Computed values

When C substituting for O, with H added, near the a-HfO<sub>2</sub>/a-In<sub>2</sub>O<sub>3</sub> interface (2.3 Å deep in a-In<sub>2</sub>O<sub>3</sub>, measured from interface 1) is calculated with r2SCAN (remark: one site in one model; the passivant doesn't stay bonded at the defect; its depth differs with its charge; this method missed its lab check), the equilibrium O-H bond length, charge state +7 is 0.989 Å, the harmonic O–H stretching wavenumber in charge state +7 is 3228 1/cm, the anharmonic O-H stretch wavenumber, charge state +7 is 2892 1/cm, the harmonic O-D stretch wavenumber at charge state +7 is 2350 1/cm and the anharmonic O-D stretch wavenumber at charge state +7 is 2175 1/cm.

We ran HSE06 on a V<sub>Hf</sub> center in ordered Hf<sub>0.5</sub>Zr<sub>0.5</sub>O<sub>2</sub> (space group Pc) (spin magnetic moments of 1 and 0 μB in charge states -1 and -2, respectively) (remark: the host also self-traps holes; such energies were too low in their lab check) and found that its vertical photoluminescence energy for hole capture at charge -2 is 0.41 eV and its E<sub>opt</sub> (vertical), hole photoionization to the valence band from charge -1 is 3.49 eV.

We ran r2SCAN on an O atom (bonded to 3 In and 1 Ga; 2.91 Å from the defect) at an O vacancy with one H 4.0 Å away (charge -1; as H on metal; the missing O was bonded to 2 In and 1 Ga; the metals nearest to the vacant site are Zn at 1.7 Å, In at 2.0 Å, In at 2.5 Å, Zn at 3.0 Å and Ga at 3.5 Å) in amorphous InGaZnO<sub>4</sub> quenched at 270 K/ps (remark: not checked against measurements; a learned potential made the glass; it may ionize in a larger cell; metals trap two of the electrons, and in HSE06 such forms are almost never as stable as charge +1; without the cell's charged background, about 0.2 eV higher per unit of positive charge; with the core hole its sign may differ) and found that its initial-state oxygen 1s core-electron binding energy minus its mean value in the film without defects is 0.36 eV and its change in the atom's initial-state O 1s binding energy on introducing the defect is -0.26 eV.

When the reaction Ir(EtCp)(chd)* → Ir(cyclo[CH2CHCHCHCHCH])(EtCp)* + H* on Ir(211) precovered with 7.7 O per nm² (1.82 nm² cell, chd: 1,3-cyclohexadiene) is calculated with rev-vdW-DF2 (remark: a lower path may have been missed), the C–H distance in the transition state, breaking bond is 1.59 Å, the modulus of the imaginary harmonic frequency of the transition structure on a rigid slab is 698 1/cm, the q<sub>ads</sub>(TS), net Bader charge is 0.39 e and the ΔE<sub>ZPE</sub>‡ for the forward reaction is -0.08 eV.

When Ru on Sn's site in rutile SnO2 (space group P42/mnm) (charge 0, spin 1, about D2h symmetry, nucleus: Ru with 6 O at 1.98 to 2.01 Å, part of the defect and with the most spin) is calculated with HSE06 (remark: not checked against measurements), the e²Qq/h for ¹⁰¹Ru is 199 MHz and the electric field gradient asymmetry parameter is 0.04.

When the gas-phase reaction Hf(OMe)3(SH) → Hf(OMe)3 + SH is calculated with a collision-limit estimate on ωB97M(2)//PBE0-D3(BJ) (remark: not checked against measurements), the log10 of the upper-bound first-order rate constant (s⁻¹) in the high-pressure limit at 200 °C is -25.9, the log10 of the upper-bound first-order rate constant (s⁻¹) in the high-pressure limit at 300 °C is -18.2 and the log10 of the upper-bound first-order rate constant (s⁻¹) in the high-pressure limit at 400 °C is -12.8.

When the band of the Si-O stretch of O bonded to In and Si (one mode per cell) at the reacting site before the step In-O-H* + HfCl4 → In-O-HfCl3* + HCl (earlier: InMe3 binds at O-H and loses Me as CH4, then H2O replaces the grafted group's Me with OH, releasing CH4 (twice)) on SiO<sub>2</sub>(101) (α-cristobalite, 4.9 single silanols/nm²) (1.6 nm² supercell) is calculated with r2SCAN+rVV10 (remark: such values missed their lab check in r2SCAN+rVV10), the harmonic frequency ω is 1046 1/cm and the harmonic frequency of the deuterated isotopologue (D replacing H) is 1047 1/cm.

We ran r2SCAN on HSE06 geometries on the Y<sub>Al</sub>–O<sub>N</sub> center in AlN (charge 0, spin 1/2, about C1 symmetry, nucleus: Al with 4 N at 1.86 to 1.90 Å, 3.09 Å from the atom with the most spin) (remark: this charge is never the stable one; the sign means little, as η is near 1) and found that its quadrupole coupling constant C<sub>Q</sub>(²⁷Al) is 2.15 MHz.

When Rh on Hf's site in monoclinic HfO2 (space group P21/c) (charge +1, spin 1, about C1 symmetry, nucleus: O with 1 Rh at 1.84 Å and 2 Hf at 2.31 to 2.33 Å, 1.84 Å from the atom with the most spin) is calculated with HSE06 (remark: the sign means little, as η is near 1), the nuclear quadrupole coupling constant of ¹⁷O is 4.00 MHz and the electric field gradient asymmetry parameter is 0.93.

We ran optB88-vdW//rev-vdW-DF2 on the reaction Rh(EtCp)(cod)* → Rh(cod)* + (EtCp)* on Rh(111) precovered with 1.3 (EtCp) per nm² (1.57 nm² cell, cod: 1,5-cyclooctadiene) (remark: the same calculation in rev-vdW-DF2 missed its lab check on clean surfaces' barriers; the path may rise further; only an estimate, as no saddle converged) and found that its intrinsic activation energy of the surface step, from the adsorbed reactant is 0.99 eV.

When a Be<sub>C</sub> center in 4H-SiC (space group P6<sub>3</sub>mc) (4H polytype, charge +4, on the C site with 4 Si at 1.89 Å, atom: Be with 3 C at 1.83 Å and 6 Si at 2.31 to 2.39 Å, part of the defect) is calculated with r2SCAN ΔSCF (remark: such values missed their lab check, which had only other elements), the ΔE<sub>B</sub>(Be 1s) relative to Be_Si (q = -2) is 4.94 eV.

We ran HSE06 on a regular As-As bond with added O near the interface of Al<sub>2</sub>O<sub>3</sub> on As-terminated GaAs(001) (top interface Al<sub>2</sub>O<sub>3</sub>/GaAs(001) with As termination, no. 1, 1.0 Å on the GaAs side) (remark: one site in one model; the passivant doesn't stay bonded at the defect; the defect moves or rebonds away from this site; includes a wider rearrangement of the stack; not checked against measurements) and found that its defect passivation energy with a reservoir of O<sub>2</sub> molecules and a mid-gap Fermi level in GaAs (negative for an exothermic reaction) is -2.12 eV and its passivation reaction energy (negative if exothermic) from H2O, releasing H2 (Fermi level at mid-gap of GaAs) is 0.49 eV.

We ran r2SCAN on HSE06 geometries on the H<sub>i</sub>–Ag<sub>Si</sub> center in Si (charge 0, spin 1, about C3v symmetry, nucleus: Si with 3 Si at 2.32 to 2.33 Å and 1 Ag at 2.44 Å, with the most spin, mean of 3 alike) (remark: not fully relaxed) and found that its site spin magnetisation (Voronoi-cell integration) is 0.284 electrons.

We ran HSE06 on substitutional N on an O site near the amorphous Al<sub>2</sub>O<sub>3</sub>/amorphous InGaZn<sub>4</sub>O<sub>7</sub> interface (within a-InGaZn<sub>4</sub>O<sub>7</sub>, 2.2 Å beyond interface 1, first shell of 4 Zn) (remark: one site in one model; this method missed its lab check) and found that its one third of the trace of the 14N hyperfine tensor A, atom with the most spin, charge state +1 is 20.4 MHz.

When a Bi<sub>S</sub> center in cubic CdS (space group F-43m) is calculated with DD-RSH-CAM (remark: this method missed its lab check on levels), the E<sub>ZPL</sub> (hole capture, initial charge -1) is 1.89 eV, the relaxation energy for hole capture in charge state -1 is 0.39 eV, the average phonon energy for hole capture in charge state -1 is 22 meV, the lower bound to the Huang-Rhys S factor for hole capture at a centre in charge state -1 is 17.7, the classical barrier for nonradiative hole capture in charge state -1 is 1.46 eV and the peak photon energy emitted if hole capture by the -1 charge state is radiative is 1.51 eV.

When an O atom (bonded to 1 In, 1 Ga and 1 Zn at 1.84 to 2.13 Å) in amorphous In-Ga-Zn oxide (In:Ga:Zn = 2:3:1) (defect-free, quenched sample 3) is calculated with LAK on r2SCAN geometries (remark: such values missed their lab check; a learned potential made the glass), the C_Q (e²qQ/h) of ¹⁷O is -3.41 MHz.

We ran TASK on r2SCAN+rVV10 geometries on a shorted capacitor of polar (Pca21) Hf0.5Zr0.5O2 (111) between Ir(111) electrodes (6 cation planes thick, ordered alloy, fcc Ir strained to fit the film, abrupt single-domain model, polarization counted from cubic fluorite, with 1/2 O removed and 1/2 N added for each outermost cation at its top interface, polarized away from the top interface) (remark: not checked against measurements) and found that its out-of-plane electric field in the film (negative when opposite to the polarization) is 2.3 MV/cm.

We ran r2SCAN on r2SCAN+rVV10 geometries on reacted RuO4 (split into O3Ru (on Co and Si) and O (on Co and Si)) on bare CoSi2(111), ending in a Si-Co-Si trilayer (coverage 0.91 per nm²) (remark: other products may be lower) and found that its surface work function in the presence of the adsorbate is 5.64 eV.

We ran RPBE on S substituting for Cu at the Σ5 (210)[001] symmetric tilt grain boundary in fcc Cu (one S atom per 0.14 nm² of boundary, pulled along its normal at 0 K with the lateral lattice held, 30-site bicrystal 3.6 Å across at its narrowest with boundaries 12 Å apart, strain counted from the clean bicrystal's length, tension positive) and found that its normal stress σ at a strain of 0% is -2.5 GPa, its normal stress σ at a strain of 3% is -2.7 GPa, its normal stress σ at a strain of 6% is 1.6 GPa, its normal stress σ at a strain of 9% is 5.0 GPa, its normal stress σ at a strain of 10.5% is 6.4 GPa and its normal stress σ at a strain of 11.25% is 6.9 GPa.

When carbon at the coincidence interface joining Ir(111) to bcc Ta(110) (solute coverage 1 atom per 0.77 nm², 6:5 coincidence cell, 19.5° rotation, Ta strained 0.8% and -1.3%) is calculated with r2SCAN (remark: this method missed its lab check; an idealized interface, with no sites tried inside the Ta; the conductor would break within itself first), the change in Griffith work of interfacial separation per solute atom (Rice-Wang, negative if embrittling), solute on the iridium fracture surface is 0.39 eV and the change in work of separation per unit area (solute on the Ir fracture surface) is 0.08 J m⁻².

When one W adatom on surface-alloyed Al(111) (top-layer atomic ratio W:Al = 1:3) is calculated with transition-state theory on RPBE (remark: not checked against measurements; the adatom is partly embedded, or the surface buckles under it; the added element's arrangement is assumed; the prefactor is assumed, and may be tenfold off), the rate constant k<sub>hop</sub>(25 °C) per path, easiest direction is 2.6e-24 s⁻¹, the rate constant k<sub>hop</sub>(100 °C) per path, easiest direction is 6.7e-17 s⁻¹, the rate constant k<sub>hop</sub>(250 °C) per path, easiest direction is 2e-08 s⁻¹ and the rate constant k<sub>hop</sub>(400 °C) per path, easiest direction is 0.0011 s⁻¹.

We ran PBE0-D3(BJ)/SMD//B3LYP-D4 with no outer waters on the aqueous conversion of [Ca(SO4)(OH)(H2O)5]⁻ (distorted pentagonal bipyramidal, singlet, ligand bound by 1 sulfuryl O) to [Ca(SO4)(OH)(H2O)4]⁻ (pentagonal bipyramidal, singlet, ligand bound by 2 sulfuryl O) (balanced by liquid water; ligand, in any protonation state: sulfate) (remark: not checked against measurements) and found that its change in standard Gibbs free energy at 25 °C is 2.7 kJ/mol.

We ran LC-ωPBE-D3(BJ)/SMD//B3LYP-D4 on wet-chemical Ge-Si bond oxidation in SiGe (GeH<sub>2</sub>(OH)-SiH<sub>3</sub> cluster) by aqueous H<sub>2</sub>O<sub>2</sub> containing HF (stepwise oxidation mechanism, with 3 additional explicit waters, etchant as a preformed complex at 1 M) (remark: this method missed its lab check; no saddle was found, so a constrained structure stands in for it) and found that its ΔG‡(TS1) vs. separated reactants (Si–F formation, 25 °C) is 71.7 kJ/mol.

We ran PBE0-D3(BJ) on r2SCAN+rVV10 geometries on the reaction Si-Si + H2 → Si-H + H-Si of one molecule with one Si-Si bond in SiOₓ glass (x = 1.75, simulated as Si<sub>40</sub>O<sub>70</sub>) (lowest value found among bonds of this type) (remark: the same calculation in r2SCAN+rVV10 missed its lab check on reaction energies; the glass is a bond-switching model) and found that its Δ<sub>r</sub>E relative to the infinitely separated molecule and glass, negative if exoergic is -0.16 eV.

When the gas-phase ligand exchange Ru(Et)Cp(CO)2 + TiCl<sub>4</sub> = RuClCp(CO)2 + Ti(C<sub>2</sub>H<sub>5</sub>)Cl<sub>3</sub> is calculated with ωB97X-D3(BJ), the Ru-Cl bond length in the first product (bond formed by the reaction) is 2.37 Å, the Mayer bond order (MBO) of the newly formed Ru–Cl bond in the first product is 0.89, the q<sub>Hirshfeld</sub>(Ru) in product 1 is 0.33 e, the distance between the newly bonded Ti and C atoms in the second product is 2.01 Å, the Mayer bond order (MBO) of the newly formed Ti–C bond in the second product is 1.14 and the Hirshfeld charge on Ti in the second product is 0.44 e.

We ran HSE06-D3(BJ) on the band of the symmetric N-H stretch of hydrogen-bonded NH2 bonded to Si (2 modes per cell) at the reacting site before the step N-H* + SiMe3(NMe2) → N-SiMe3* + HNMe2 on β-Si<sub>3</sub>N<sub>4</sub>(10-10) with NH<sub>2</sub> and NH coverages of 4.5 and 4.5 nm⁻² (1.3 nm² supercell) (remark: such values missed their lab check in r2SCAN+rVV10) and found that its intensity-weighted average harmonic wavenumber is 3471 1/cm.

When the gas-phase dissociative ionization e⁻ + SbMe2Ph → SbMePh⁺ + CH3 + 2 e⁻ is calculated with PBE0-D3(BJ)//ωB97X-D3(BJ) (remark: not checked against measurements), the thermochemical threshold at 0 K is 9.43 eV.

When a self-supporting film (orientation (0001), thickness 2.99 nm) of Al<sub>3</sub>Cu<sub>2</sub> (space group P-3m1) (30 atomic layers thick, terminated on each side by Al 0.95 Å above the next Cu plane before relaxation, current in the [1-100] direction at 300 K) is calculated with PBEsol on rescaled r2SCAN geometries (remark: not checked against measurements; run without spin, though it may be magnetic), the conductance per unit width in the ballistic limit (Fermi energy shifted by -0.2 eV) is 21.1 G₀/nm, the conductance per unit width in the ballistic limit (Fermi energy shifted by -0.1 eV) is 21.9 G₀/nm, the conductance per unit width in the ballistic limit (Fermi energy shifted by +0.1 eV) is 21.0 G₀/nm and the conductance per unit width in the ballistic limit (Fermi energy shifted by +0.2 eV) is 20.3 G₀/nm.

When an atom of hydrogen bound to the silicon-terminated (10-12) face of NbSi<sub>2</sub> already covered with 7.8 CH<sub>3</sub>O units per square nanometer (1.53 nm² surface supercell) is calculated with r2SCAN+rVV10//rev-vdW-DF2 (remark: the same calculation in rev-vdW-DF2 missed its lab check on clean surfaces; the surface itself rearranges), the formation energy referenced to gas-phase H<sub>2</sub> is -0.17 eV and the adsorption energy penalty vs. the clean surface (positive = weaker binding) is 0.37 eV.

We ran PBEsol on r2SCAN geometries on Sb diffusion via vacancies in NiSi (space group Pnma) (Si-substitutional, in a pair with V_Si, axes chosen so that c > a > b) (remark: not checked against measurements) and found that its impurity–vacancy binding energy (positive if attractive) is 0.51 eV.

We ran transition-state theory with Eckart tunneling on ωB97M-V//ωB97X-D3(BJ) on the gas-phase ligand exchange Rh(MeCp)(chd) + AlCl3 → Rh(chd)Cl + Al(MeCp)Cl2 (chd: 1,3-cyclohexadiene) (remark: not checked against measurements; in ωB97M-V at 300 °C it's limited by the products' separation, so only an upper bound; one step's saddle wasn't found in DFT; overstated, as the saddle lies below the reactants) and found that its log10 of the per-collision reaction probability at 100 °C in the high-pressure limit is -18.2, its log10 of the per-collision reaction probability at 200 °C in the high-pressure limit is -14.2, its log10 of the per-collision reaction probability at 300 °C in the high-pressure limit is -11.5 and its log10 of the per-collision reaction probability at 400 °C in the high-pressure limit is -9.7.

When a Te<sub>O</sub> center in alpha-Al<sub>2</sub>O<sub>3</sub> (space group R-3c) (spin magnetic moments of 0 and 1 μB in charge states +4 and +3, respectively) is calculated with DD-r2SCAN (remark: it has rearranged away from the named sites; one charge is never the lowest (negative U); an unsure charge correction; such values missed their lab check), the emission bandwidth at 0 K for electron capture by a center of charge +4 is 0.67 eV and the PL band width W(0 K) for hole capture by the +3 state is 0.68 eV.